HfSnS2Se2 [P3m1] | HSE06@PBE | calculated band gap: 1.3 eV